MgZnO2 (space group No. 166) / PBE / energy relative to the C2/m ordering: 0.534 meV/atom